## Ba₂UMnS₆ (space group Fm-3m, No. 225), +0.5% uniaxial strain along [110]
LDA+U results
largest atomic spin magnetic moment: 4.112 μB